Computed values

When substitutional defect La_Mo in an unsupported 2H-MoS2 sheet one monolayer thick is calculated with dielectric-dependent range-separated hybrid r2SCAN (remark: such values missed their lab check), the (-1/-2) defect level above the top of the valence band is 2.29 eV, the (-1/-2) defect level below the bottom of the conduction band is 0.46 eV and the vacuum-aligned ε(-1/-2) is -4.37 eV.

When In on Si's site next to interstitial Si in diamond cubic Si (space group Fd-3m) (charge 0, spin 1/2, about Cs symmetry, nucleus: Si with 6 Si at 2.46 to 2.80 Å and 1 In at 2.52 Å, part of the defect and with the most spin) is calculated with PBEsol on HSE06 geometries (remark: probably depends on the cell's size; the isotropic part lacks core polarization), the Si-29 contact hyperfine constant is -18.0 MHz and the anisotropic ²⁹Si hyperfine constant b (A∥ = a + 2b) is -11.2 MHz.

We ran GGA-PBEsol on rutile TiO2 ((110) film clamped to the lattice of WO2, space group Imma, the ideal rutile cell's axes a ≤ b, single domain at 0 K and fixed strain) (remark: the same calculation in r2SCAN+rVV10 missed its lab check; undoped rutile TiO2 comes out much too soft) and found that its minimum eigenvalue of the total (electronic + ionic) dielectric tensor is 31.1, its intermediate principal static dielectric constant is 75.7 and its static relative permittivity ε_r (maximum principal value) is 90.9.

When the vacancy-hydrogen pair (Va_Si–H_i) in 4H-SiC (4H polytype, charge -1, C3v symmetry, atom: the defect's H, with 1 C as neighbours) is calculated with r2SCAN meta-GGA (remark: the ground state's spin is unsure), the maximum eigenvalue of the atom's 3×3 on-site Hessian block (all other atoms frozen) is 31.4 eV/Å², the self-force constant along the middle principal axis with the rest of the lattice frozen is 3.44 eV/Å², the self-force constant along the softest principal axis with the rest of the lattice frozen is 3.39 eV/Å² and the harmonic zero-point energy difference (H minus D) is 85 meV.

We ran r2SCAN meta-GGA on an O atom (bonded to 3 Zn at 1.87 to 1.92 Å) in amorphous InGaZnO4 of low density (5.24 g/cm³) (defect-free, quenched sample 8) (remark: such values missed their lab check; a learned potential made the glass) and found that its C_Q (e²qQ/h) of ¹⁷O is 3.07 MHz and its EFG asymmetry parameter η is 0.20.

We ran transition-state theory on r2SCAN+rVV10 on the reaction O-H* + O-Hf(NEtMe)3* → (O)2Hf(NEtMe)2* + HNEtMe (later ligand exchange; following O-H* + Hf(NEtMe)4 → O-Hf(NEtMe)3* + HNEtMe; the grafted Hf is bonded to two O of the surface) on monoclinic HfO2(-111) with hydroxyl coverages of 2.3 OH/nm² (terminal) and 2.3 OH/nm² (bridging) (1.31 nm² slab cell) (remark: this method missed its lab check on barriers; a higher saddle may lie on the way; the products lie above the transition state) and found that its common logarithm of the reaction rate constant over the barrier (s⁻¹) at T = 100 °C is -0.7, its common logarithm of the reaction rate constant over the barrier (s⁻¹) at T = 200 °C is 2.3, its common logarithm of the reaction rate constant over the barrier (s⁻¹) at T = 300 °C is 4.3 and its common logarithm of the reaction rate constant over the barrier (s⁻¹) at T = 400 °C is 5.7.

When I at a vacancy trap site in cubic Rh (space group Fm-3m, cubic) (vacancies in thermal equilibrium, HI and H2 partial pressures of 1 bar each, neglecting compound formation) is calculated with r2SCAN+rVV10 on rescaled r2SCAN geometries (remark: not checked against measurements), the log10 of the iodine solubility (atoms per host atom) at 100 °C is -37.0, the log10 of the iodine solubility (atoms per host atom) at 400 °C is -22.7 and the log10 of the iodine solubility (atoms per host atom) at 800 °C is -16.1.

We ran r2SCAN meta-GGA on an O atom (bonded to 2 Ga and 2 Zn; 3.14 Å from the defect) at an O vacancy (charge 0; the missing O was bonded to 2 Ga and 1 Zn; nearest metals Ga at 1.5 Å, Ga at 1.6 Å, Zn at 2.0 Å, Zn at 2.7 Å and Zn at 3.6 Å) in amorphous Ga-Zn-O with Ga:Zn = 1:2 (remark: such values missed their lab check; a learned potential made the glass; the sign means little, as η is near 1) and found that its C_Q (e²qQ/h) of ¹⁷O is -1.52 MHz and its EFG asymmetry parameter η is 0.92.

We ran r2SCAN+rVV10//rev-vdW-DF2 on Ir(211): cyclo[C(CH2CH3)CH2CH2CH2CH]* → cyclo[C(CH2CH3)CH2CH2CHCH]* + H* (remark: not checked against measurements) and found that its ΔE of reaction with adsorbates at infinite separation is -0.73 eV.

We ran HSE06 hybrid DFT on La–Gd co-doped polar o-phase ZrO2 (Pca2_1) with La on 3.12% and Gd on 3.12% of cation sites, compensated by vacancies on 1.56% of O sites (0 GPa, Zr30LaGdO63 quasirandom supercell, single configuration) (remark: not checked against measurements) and found that its a-axis length is 5.289 Å, its b-axis length is 5.078 Å and its cell parameter c is 5.120 Å.

When wurtzite Al0.67Sc0.33N containing 8.33 at.% boron relative to total cations (film orientation (0001), biaxial strain -2%, one Al28Sc16B4N48 SQS, switching path: uniform, via layered hexagonal) is calculated with r2SCAN meta-GGA (remark: not checked against measurements), the ferroelectric switching barrier is 306.7 meV per formula unit and the ΔE(reversed − initial), same dopant site occupancy is 16.0 meV per formula unit.

When hexagonal SnAgLu (space group P-62m, hexagonal) (r2SCAN-relaxed structure) is calculated with HSE06 hybrid DFT, the ρ₀λ product along a (constant mean free path approximation) is 107 ×10⁻¹⁶ Ω m², the c-axis ρ₀λ figure of merit in the constant-mean-free-path approximation is 49.3 ×10⁻¹⁶ Ω m² and the ratio λ/⟨σ⟩ of mean free path to direction-averaged conductivity (constant λ) is 76.9 ×10⁻¹⁶ Ω m².

We ran r2SCAN+rVV10 on MoO2Cl2 adsorbed on clean Cu(111) surface (lateral cell area: 0.88 nm²) and found that its molecular E_ads, negative for exothermic adsorption is -1.45 eV.

We ran rev-vdW-DF2 on the elementary step Ni(C2H5)Cl* + H* → NiCl* + C2H6* on Al/Ni-terminated NiAl(110) (remark: this method missed its lab check; the saddle is only one stage's, and another may be higher; DFT didn't follow the whole path) and found that its activation energy E_a (reference: reactants adsorbed separately) is 0.33 eV.

When a free-standing (-101) slab of monoclinic (P21/c) ZrO2 with 3 cation layers (adsorbate-free) is calculated with one-shot HSE06 on r2SCAN+rVV10 orbitals and geometries (remark: not checked against measurements; the film left that phase as it relaxed, and what it became depends on the search; the k-mesh can miss a band edge), the IP (average of both sides) is 7.86 eV, the EA (average of both surfaces) is 2.49 eV and the theoretical bandgap (counting any surface states) is 5.4 eV.

When one Rh atom on free-standing pristine monolayer h-BN, at 4% biaxial tension is calculated with rev-vdW-DF2 on r2SCAN+rVV10 geometries (remark: the same calculation in r2SCAN+rVV10 missed its lab check), the depth of the deepest binding site below the free-atom energy (positive if bound) is 1.62 eV and the energy at the top of the pass-through barrier, relative to the atom far from the sheet is 3.20 eV.